[HSE06+D3(BJ)] HfTiS3Se in Pm, on the lattice of HfZrS3Se: calculated bandgap energy = 0.92 eV
[r²SCAN] RuTa3 in P4/mmm, #123, (001) plane strained biaxially by +0.75%: density of states within about 0.2 eV of the Fermi energy = 0.378 states/eV per atom, Fermi velocity averaged over the Fermi surface = 6.166 10⁵ m/s, strain energy per atom = 2.231 meV per atom, mean in-plane stress (negative in compression) = 2.998 GPa
[vdW-DF] Fe3N2 in I4/mmm, #139, AFM, alternating (100) planes (remark: doubtful: it includes the strain energy of another functional's geometry): E − EFM (reference started ferromagnetic) = 9.31 meV per Fe atom
[r²SCAN+rVV10] MnPb2Te4 in R-3m, #166: average volume per atom = 31.7 Å³ per atom
[r²SCAN] Ni4PdPtRu2 in Pmm2, #25, (010) plane strained biaxially by +2%: lattice parameter a = 3.756 angstrom, lattice parameter b = 3.654 angstrom, unit-cell edge length c = 7.401 angstrom, volumetric mass density = 12.07 g cm⁻³, average distance from each atom to its closest neighbor = 2.550 angstrom, minimum first-shell distance around Ni = 2.495 angstrom
[r²SCAN] TiCaF5 in Immm, #71 (remark: not the ground state): volumetric mass density = 2.814 g cm⁻³, average distance from each atom to its closest neighbor = 1.993 angstrom, lattice parameter a = 3.940 angstrom, lattice parameter b = 6.638 angstrom, unit-cell edge length c = 8.256 angstrom, Ti-site bond length averaged over the 6 nearest neighbours = 1.965 angstrom
[v2-sregTM] Hf2NbSe3Te3 in P3m1: density of states within about 0.2 eV of the Fermi energy = 0.436 states/eV per atom
[GW (G0W0 from HSE06)] IrCo3Ti4P4 in P-43m, #215, same cell size and shape as Ti4Co3IrAs4: calculated minimum direct energy gap = 1.912 eV, median optical transition energy = 4.293 eV
[HSE] chalcopyrite ZnSiAs2 in I-42d: calculated bandgap energy = 1.82 eV [measured: band gap 1.7 eV (chalcopyrite, 298 K)]
[N12-SX] NaKFrP in P-3m1, #164: calculated minimum direct energy gap = 0.316 eV
[PET-MAD-S 1.6+D3(BJ) (machine-learned potential)] AgK2F3 in P-3m1, #164: bulk modulus B0 = 47 GPa
[PET-OMAD-S (machine-learned potential)] K2CdSnCl6 in R3: elastic stiffness coefficient c44 = 9.49 GPa, Poisson's ratio (Voigt–Reuss–Hill average) = 0.371, isotropic aggregate VP = 3.533 km s⁻¹, aggregate shear-wave velocity VS = 1.602 km s⁻¹, θD from the mean sound velocity = 175.1 K